Computed values

## Cd3Zn3S4Se2 [P1, no. 1]
mTASK results
electron effective mass: 0.20 electron masses

## ordered Al0.375Ga0.625P0.5As0.5 [P-1, no. 2]
HSE06 results
computed band gap: 0.00 eV

## AuCu3La2As4 [P-4m2, no. 115], neutral vacancy on the La sublattice (V_La), 40-atom supercell, elemental reference states
vdW-DF2 results
remark: doubtful: it includes the strain energy of another functional's geometry
formation energy: 2.26 eV

## CoVSi [R-3m, no. 166], (11-20) surface plane, 3.7 Å thick layer
PBEsol results
surface energy: 2.24 J/m²

## AgPd4Ca2Sb3 [P-4m2, no. 115], neutral antisite Ag on the Pd sublattice (Ag_Pd) (site 3 of 3), 30-atom supercell, elemental reference states
PET-MAD-S 1.6 (machine-learned potential) results
formation energy: 0.94 eV

## Zr4ScN4 [I4/m, no. 87], (001) surface plane, 9.1 Å thick layer
r²SCAN+SOC results
remark: doubtful: it includes the strain energy of another functional's geometry
surface energy: 1.56 J/m²

## InAg4Au [C2/m, no. 12]
PBEsol results
volume: 17.4 Å³ per atom

## ordered InGaS2.5Se0.5 [C2, no. 5]
PBEsol results
bulk modulus: 81 GPa

## Ga2PtCa [Cmcm, no. 63], (010) surface plane, 10.1 Å thick layer
HSE06 results
density of states within about 0.2 eV of the Fermi level: 0.394 states/eV per atom

## ordered Si0.5Ge0.5 [Pmm2, no. 25], neutral vacancy on the Si sublattice (V_Si) (site 1 of 5), Ge-rich case, periodic cell with 64 atoms
TM results
remark: doubtful: it includes the strain energy of another functional's geometry
formation energy: 3.05 eV

## LiMnF4 [P21/c], (010) surface, 7.0 Å film
LDA+U results
ionization energy: 8.29 eV

## NiCuSn4 [P4/mmm], In substituting for Sn, 1 in 16
HSE06 results
substitution energy: -0.27 eV

## La3RhAu [Cmcm]
PET-MAD-S 1.6 (machine-learned potential) results
volume: 29.2 Å³ per atom

## In2Au6Pd [C2/m, no. 12], (010) surface plane, 4.1 Å thick layer
r2SCAN results
mean distance to the nearest neighbour: 2.752 Å
distance between the film's outermost nuclei: 2.833 Å
shortest distance between two atoms: 2.736 Å

## CuNiYLa [Amm2, no. 38], neutral vacancy on the Y sublattice (V_Y), 24-atom supercell, elemental reference states
r²SCAN+rVV10 results
formation energy: 2.55 eV

## wurtzite ZnO [P63mc], Pd substituting for Zn, 1 in 18
r2SCAN results
net spin moment of the cell: 2 μB
largest spin moment on one atom: 1.150 μB

## ScGeNbO6 [P4_2nm, no. 102], neutral vacancy on the Ge sublattice (V_Ge), 36-site supercell
r²SCAN+D3(BJ)-ATM results
computed widest gap near the Fermi level: 1.793 eV
computed gap between filled and empty levels: 0.346 eV

## AlAg2Ba [R-3m, no. 166], (10-10) surface plane, 7.9 Å thick layer
HISS+SOC results
computed band gap: 0.00 eV

## ordered In0.25Al0.75As0.75Sb0.25 [Cm, no. 8], (010) surface plane, 6.3 Å thick layer
HISS results
remark: doubtful: it includes the strain energy of another functional's geometry
surface energy: 0.78 J/m²

## Ba5SbP2 [Fmmm, no. 69], Te on the P site (Te_P), substitution level 1/8
HISS results
density of states within about 0.4 eV of the Fermi level: 0.446 states/eV per atom

## tungsten [Pm-3n, no. 223], La substitutional (La_W) (12-fold site), x_La = 12.5%
LAK results
density of states within about 0.4 eV of the Fermi level: 0.820 states/eV per atom

## HfTaC2 [P4/nmm], (100) surface, 9.6 Å film
HSE12s results
work function: 3.70 eV

## ordered Si4Sn1.5Ge1.5C [C2, no. 5]
optB88-vdW results
remark: doubtful: it includes the strain energy of another functional's geometry
formation energy: 0.32 eV per atom

## MnPdCu4 [F-43m], Re substituting for Mn, 1 in 4
HSE06 results
remark: doubtful: it includes the strain energy of another functional's geometry
substitution energy: 2.72 eV